Simulation summary

hexagonal CuF3 [P6322, No. 182]
functional: r2SCAN
u_rms of Cu along c at 298 K: 0.062 angstrom
rms thermal displacement of Cu atoms normal to the c axis at 298 K: 0.067 angstrom
u_rms of F along c at 298 K: 0.091 angstrom
rms thermal displacement of F atoms normal to the c axis at 298 K: 0.089 angstrom

trigonal ZnS [P3m1, No. 156], holes in the valence band
functional: HSE06+SOC
thermopower at 300 K for a doping level of 1e+18 cm⁻³: 541 μV/K
thermopower at 300 K for a doping level of 1e+19 cm⁻³: 346 μV/K
thermopower at 300 K for a doping level of 1e+20 cm⁻³: 171 μV/K
thermopower at 300 K for a doping level of 1e+21 cm⁻³: 63 μV/K

orthorhombic CoNiPt2 [Cmmm, No. 65]
functional: r2SCAN
EFG asymmetry (Co): 0.27
EFG asymmetry (Ni): 0.65

monoclinic LiOH·H2O [C2/m, No. 12], absolute temperature 300 K
functional: r2SCAN+rVV10
lattice contribution to the thermal conductivity along a within one grain of size 100 nm: 5.2 W/m-K
κL along b in a single 100 nm grain: 5.8 W/m-K
lattice contribution to the thermal conductivity along c within one grain of size 100 nm: 5.5 W/m-K

cubic Yb2CdPb [Fm-3m, No. 225]
functional: r2SCAN
density of states at the Fermi energy including spin-orbit interaction: 0.86 per eV per atom

monoclinic SrP3 [C2/m, No. 12]
functional: HSE06+SOC
intrinsic thermopower along the most conductive direction at 600 K: -5 μV/K
intrinsic thermopower along the most conductive direction at 900 K: 7 μV/K

La2PtAu3Sn4 [P-4m2]
functional: r2SCAN
zz component of the Pt electric-field-gradient tensor in its principal axis system: -11.9 ×10²¹ V/m²
EFG asymmetry (Pt): 0.00

CsAuI4 [C2/c], 197Au Mössbauer spectrum
functional: r2SCAN+rVV10
Au quadrupole splitting: 1.19 mm/s
zz component of the Au electric-field-gradient tensor in its principal axis system: 11.0 ×10²¹ V/m²
EFG asymmetry (Au): 0.33